Computed values

DFT-r2SCAN run on (010) monoclinic Ba3IrO6 surface (C2/m, monoclinic), 6.0 Å thin film (remark: not the ground state) finished: ionization potential = 3.49 eV